| Compound | Symmetry | Case | Method | Remark | Result |
|---|---|---|---|---|---|
| amorphous In-Ga-Zn-O (In:Ga:Zn = 4:2:3) | - | O atom (of a hydroxyl; neighbours In at 2.24 Å (which has 5 O), In at 2.26 Å (6 O), In at 2.32 Å (6 O); H at 0.984 Å; 0.98 Å from the defect) at interstitial H (charge -1; as a hydroxyl; nearest metals In at 2.3 Å, Zn at 2.5 Å, In at 2.6 Å, Zn at 2.8 Å and In at 2.9 Å) | r²SCAN ΔSCF | a learned potential made the glass; metals trap two of the electrons, and in HSE06 such forms are almost never as stable as charge +1; includes a lasting rearrangement of the glass; without the cell's charged background, about 0.2 eV higher per unit of positive charge | core-level O 1s binding-energy shift (relative to its element's mean in the defect-free film) 1.15 eV |
| 3C-silicon carbide | F-43m, No. 216 | Sr_{Si} center, defect conc. 1E20/cm3, q = +2, 2 unpaired e⁻, excl. free-carrier scattering | HSE06 (partly with r²SCAN force constants) + T-matrix and Boltzmann transport | the same calculation in r2SCAN missed its lab check on dopants that give free carriers; the defect's scattering is probably a little low; leaves out scattering by the defect's spin or reorientation; may not be converged in the phonon mesh; from a small supercell, whose images affect the defect strongly | lattice thermal conductivity at 300 K (free paths limited by boundaries to 20 nm) 29.5 W/(m K); lattice thermal conductivity at 300 K (free paths limited by boundaries to 100 nm) 62.9 W/(m K); lattice thermal conductivity at 300 K (free paths limited by boundaries to 1000 nm) 98.0 W/(m K) |
| gaseous RhOI | - | name: iodooxorhodium | B2GP-PLYP-D3(BJ)//ωB97X-D3(BJ) | not checked against measurements; spin-contaminated; probably a little low, as the bonds to iodine come out too short | vertical electron affinity 2.25 eV |
| the reaction Ru(CH3NC(CH3)NCH2)(Me-amd)* → Ru(Me-amd)* + CH3NC(CH3)NCH2* on Ru/Si-terminated CsCl-type RuSi(110) | - | Me-amd: N,N'-dimethylacetamidinate | harmonic transition-state theory on r²SCAN+rVV10//rev-vdW-DF2 | the same calculation in rev-vdW-DF2 missed its lab check on barriers; no saddle, and the path may rise further | log10 of the forward rate constant in s⁻¹ (200 °C) 1.4; log10 of the forward rate constant in s⁻¹ (300 °C) 3.3; log10 of the forward rate constant in s⁻¹ (400 °C) 4.7; log10 of the backward rate constant in s⁻¹ (300 °C, per site at unit coverages) 6.8 |